Calculated properties

formula  symmetry  case  method  remark  work function [eV]
Ti$_2$WGe$_2$(100) surface  P4/mbm  slab thickness = 13.2 Å  BEEF-vdW  -  4.43
La8PdSn2  C2/m  (001) surface, 12.9 Å film  AM05  -  2.27
Pd$_7$Cu$_5$  -  (100) thin film, film thickness ca. 7 Å, Miller–Bravais indices {10-10} in the hexagonal parent, Zn substitution at the outermost Cu positions  r2SCAN  -  4.92
IrPtGe$_4$(110) surface  I4$_1$/amd  slab thickness = 6.3 Å  r2SCAN+rVV10+SOC  -  4.80
Sc$_3$CoCu$_2$(110) surface  P4/mmm  slab thickness = 8.9 Å  r2SCAN  -  3.63
Mg$_3$Rh$_2$Cu(110) surface  P4/mmm  slab thickness = 8.9 Å  r2SCAN  -  4.19
Ta$_2$Mn$_3$Si(10-10) surface  P6$_3$/mmc  slab thickness = 8.3 Å  HSE06  doubtful  4.59
Pd$_5$BiSe$_2$  -  antimony atom occupying a bismuth lattice site in a sheet, 1/4 substitution  BEEF-vdW  -  4.99
Pd$_2$Te  -  (001) thin film, ≈12 Å thick, Pd → Pt substitution at the outermost Pd sites  PBEsol  -  4.98
CaNiCN  -  (100) thin film, ≈9-Å-thick layer with the outermost Ca substituted by Sr, indices in the ordered crystal's lattice basis  rev-vdW-DF2  -  2.81
Co$_4$Ni$_3$(100) surface  Immm  slab thickness = 3.6 Å  r2SCAN  -  4.23
Ti$_2$Pt  -  (100) thin film, ≈8 Å thick, Pt → Ag substitution at the outermost Pt sites  HISS  -  3.60
BaMgZn2Ga2  P-3m1  (11-20) surface, 4.4 Å film  r2SCAN  -  3.72
NiCu$_2$Al$_2$(010) surface  Cm  slab thickness = 5.3 Å  optB86b-vdW  -  4.54
BaMg5Pt2  Immm  (010) surface, 12.2 Å film  r2SCAN  -  3.14
IrRhZnSn(110) surface  F-43m  slab thickness = 11.0 Å  r2SCAN+SOC  -  4.90
RuIr$_4$Co$_3$(110) surface  P4/mmm  slab thickness = 7.5 Å  N12  -  4.86
BaMg  -  (101) thin film, ≈12 Å thick, Ba → Ca substitution at the outermost Ba sites  HSE06  -  2.95
beta-PbO2  P42/mnm  (110) surface, 3.5 Å film  r2SCAN  doubtful  6.52
Pd$_5$Sn(10-10) surface  R32  slab thickness = 5.5 Å  PBEsol  -  4.89
CrMnAl$_2$(110) surface  P4mm  slab thickness = 4.1 Å  r2SCAN+rVV10  doubtful  4.40
Y3Te2S2  C2/m  (001) surface, 7.2 Å film  r2SCAN  -  4.07
CuGaSn(11-20) surface  R-3m  slab thickness = 10.7 Å  r2SCAN+rVV10  -  4.50
Ca$_3$Al$_2$Ge$_4$(010) surface  C2/m  slab thickness = 6.1 Å  r2SCAN  -  3.79
MgMnPd$_6$(100) surface  I4mm  slab thickness = 3.9 Å  r2SCAN  -  4.63
Ta$_2$TiSiC$_4$(11-20) surface  P3m1  slab thickness = 6.5 Å  HISS  -  3.84
Ru5Ni  R32  (10-10) surface, 4.0 Å film  BEEF-vdW  -  4.66
MgZr$_2$Pt  -  (110) thin film, ≈12 Å thick, Mg → Ca substitution at the outermost Mg sites  HSE06  -  3.23
PdPtGe  I-4m2  (100) surface, 9.9 Å film  HSE06  -  4.96
Pt$_5$Al(110) surface  P4/mmm  slab thickness = 9.8 Å  HSE06  -  5.33
V$_4$Mo(0001) surface  R-3m  slab thickness = 13.0 Å  HSE12s  -  3.90
RuCu  -  (11-20) thin film, ≈8-Å-thick layer  BEEF-vdW  -  4.68